Computed values

| Formula | Symmetry | System | Method | Remark | Defect formation energy [eV] |
|---|---|---|---|---|---|
| Ti2TaSb | P42/mmc | neutral Sb-on-Ta antisite, 32-atom cell, from the pure elements | DFT-r2SCAN | - | 0.24 |
| Ta$_{3}$NbV$_{2}$C$_{3}$ | #8 | neutral vanadium self-interstitial, 27-atom supercell, elemental reference states | DFT-r2SCAN | - | 4.18 |
| Au4Zn3In | P4/mmm | neutral Zn vacancy (site 1 of 3), 32-atom cell, from the pure elements | DFT-PBEsol | - | 0.49 |
| CsKCdSn | #38 | neutral Cd on the Sn site (site 2 of 2), 32-atom supercell, elemental reference states | r2SCAN+D3(BJ)-ATM | - | 1.47 |
| MgCu$_{5}$ | #216 | neutral Mg on the Cu site (6-fold site), Cu-rich limit, 48-atom supercell | DFT-HSE06 | doubtful: it includes the strain energy of another functional's geometry | 0.50 |
| RuCu$_{8}$Al$_{3}$ | #156 | neutral Ru on the Cu site (site 1 of 8), 36-atom supercell, elemental reference states | PET-MAD-S 1.6 (machine-learned potential) | - | 0.32 |
| Cd$_{5}$Zn$_{2}$S$_{6}$Se | #160 | neutral vacant Zn site (next to 1 S and 3 Se), 42-atom supercell, elemental reference states | DFT-r2SCAN | - | 4.14 |
| Pb6S2SeTe3 | C2 | neutral Te vacancy (site 1 of 3), 36-atom cell, from the pure elements | r2SCAN+rVV10 | doubtful: it includes the strain energy of another functional's geometry | 2.39 |
| TaTi5C4Si2 | P-3m1 | neutral Ti vacancy (site 3 of 3), 48-atom cell, from the pure elements | optB88-vdW | doubtful: it includes the strain energy of another functional's geometry | 7.52 |
| monoclinic Ba1 Ca1 Ge1 S4 | P21/m, no. 11 | neutral antisite Ge on the Ca sublattice (Ge_Ca), 56-atom cell, from the pure elements | DFT (LDA) | doubtful: it includes the strain energy of another functional's geometry | 4.25 |
| Sr$_{2}$Pd$_{3}$InSn$_{4}$ | #115 | neutral vacant Sn site (site 1 of 3), 30-atom supercell, elemental reference states | DFT-r2SCAN | - | 1.69 |
| Hf$_{3}$Nb$_{3}$TiC$_{7}$ | #8 | neutral vacant Hf site (site 1 of 3), 42-atom supercell, elemental reference states | DFT-PBEsol | - | 8.11 |
| Hf$_{6}$Zr$_{2}$CN$_{7}$ | #47 | neutral vacant Hf site (site 1 of 4), 32-atom supercell, elemental reference states | DFT-PBEsol | doubtful | 2.94 |
| Ti$_{3}$In | #223 | neutral vacant In site, Ti-rich limit, 32-atom supercell | DFT-r2SCAN | - | 3.12 |
| Ca6InO8 | Fm-3m | neutral B interstitial, 30-atom cell, from the pure elements | DFT-PBEsol | - | -4.96 |
| ordered Zr$_{0.8}$Ti$_{0.2}$In | #123 | neutral vacant Ti site, 40-atom supercell, elemental reference states | DFT-PBEsol | - | 1.03 |